Calculated properties

RhNi2Al3 in C2/m, (001) surface, 6.2 Å film
functional: GGA-PBE
remark: doubtful: it includes the strain energy of another functional's geometry
E_surf: 1.45 J/m²

AgBiAsI in R3m, (11-20) surface, 8.3 Å film
functional: GGA-PBEsol
remark: doubtful: it includes the strain energy of another functional's geometry
E_surf: 0.31 J/m²

(11-20) rhombohedral BiAlO3 surface, 10.8 Å thick film
functional: GGA-PBEsol
remark: doubtful: it includes the strain energy of another functional's geometry
E_surf: 1.57 J/m²

ZrSiC2 in P3m1, (11-20) surface, 4.9 Å film
functional: PET-OMat-S (machine-learned potential)
E_surf: 1.44 J/m²

FePd in P63/mmc, (10-10) surface, 9.3 Å film
functional: MACE-MPA-0 (machine-learned potential)
E_surf: 1.52 J/m²

(100) delta-ZnCl2 surface, 6.4 Å thick film
functional: TPSS
remark: doubtful: it includes the strain energy of another functional's geometry
E_surf: 0.10 J/m²

Sc2InN3 in Immm, (001) surface, 9.6 Å film
functional: LDA
remark: doubtful: it includes the strain energy of another functional's geometry
E_surf: 2.91 J/m²

CdGa4As4S in R3m, (11-20) surface, 6.0 Å film
functional: GGA-PBEsol
E_surf: 0.66 J/m²

(110) Na2BrCl surface in P4/mmm, 14.4 Å thick film
functional: PET-OMAD-S (machine-learned potential)
E_surf: 0.14 J/m²

(0001) Mn3Ir surface in P63/mmc, 4.0 Å thick film
functional: GGA-PBE
remark: doubtful: it includes the strain energy of another functional's geometry
E_surf: 2.77 J/m²

(001) rutile-type VF2 surface, 4.9 Å thick film
functional: PBE+U
remark: doubtful: it includes the strain energy of another functional's geometry
E_surf: 1.11 J/m²

(100) Pt2GeSi surface in Pmn21, 7.3 Å thick film
functional: GGA-PBE
remark: doubtful: it includes the strain energy of another functional's geometry
E_surf: 1.34 J/m²

Ga2PAs in P3m1, (11-20) surface, 5.9 Å film
functional: GGA-PBEsol
E_surf: 0.72 J/m²

(010) Ta2WMoSi8 surface in Cmm2, 12.0 Å thick film
functional: r²SCAN
E_surf: 2.23 J/m²

(010) CoCuSi2 surface in Pmn21, 5.2 Å thick film
functional: LDA
remark: doubtful: it includes the strain energy of another functional's geometry
E_surf: 2.32 J/m²

alpha-Bi2O3 in P21/c, (010) surface, 8.1 Å film
functional: r²SCAN
E_surf: 0.30 J/m²

FeNi2 in P2/m, (001) surface, 18.1 Å film
functional: EAM (force field)
E_surf: 1.72 J/m²

(010) HfTiO4 surface in P21/c, 9.5 Å thick film
functional: GGA-PBE
E_surf: 0.83 J/m²

(11-20) MgBeO2 surface in P3m1, 7.5 Å thick film
functional: SevenNet-l3i5 (machine-learned potential)
E_surf: 0.52 J/m²

hexagonal Na3P in P63/mmc, (0001) surface, 8.8 Å film
functional: LDA
E_surf: 0.44 J/m²

(010) AuGa surface in Pnma, 7.5 Å thick film
functional: r²SCAN
remark: doubtful: it includes the strain energy of another functional's geometry
E_surf: 0.93 J/m²

(100) OsRuAl4 surface in C2/m, 12.5 Å thick film
functional: MS2
remark: doubtful: it includes the strain energy of another functional's geometry
E_surf: 2.07 J/m²

(110) MnNi4 surface in I4/mmm, 6.9 Å thick film
functional: GGA-PBEsol
remark: doubtful
E_surf: 2.81 J/m²

(110) Heusler LuCu2In surface, 4.6 Å thick film
functional: GGA-PBE
E_surf: 1.17 J/m²

(11-20) MnFePt surface in P3m1, 3.9 Å thick film
functional: GGA-PBEsol
remark: doubtful: it includes the strain energy of another functional's geometry
E_surf: 3.03 J/m²

(11-20) CoPtSi4 surface in R-3m, 7.8 Å thick film
functional: r²SCAN
remark: doubtful: it includes the strain energy of another functional's geometry
E_surf: 1.56 J/m²

B3SbAs2 in Imm2, (010) surface, 5.2 Å film
functional: SCAN
remark: doubtful: it includes the strain energy of another functional's geometry
E_surf: 1.62 J/m²

(110) LiLu2Pt surface in Fm-3m, 7.2 Å thick film
functional: GGA-PBEsol
E_surf: 1.18 J/m²

(110) MoGeSi surface in C2/m, 6.0 Å thick film
functional: r²SCAN
remark: doubtful: it includes the strain energy of another functional's geometry
E_surf: 2.01 J/m²

(010) TiNbO4 surface in Cmmm, 13.5 Å thick film
functional: SevenNet-0 (machine-learned potential)
E_surf: 0.53 J/m²

(10-10) GeTe surface in P63/mmc, 11.0 Å thick film
functional: GGA-PBE
remark: doubtful: it includes the strain energy of another functional's geometry
E_surf: 0.26 J/m²

(11-20) Pb5S3SeTe surface in R3m, 4.3 Å thick film
functional: GGA-PBEsol
E_surf: 0.26 J/m²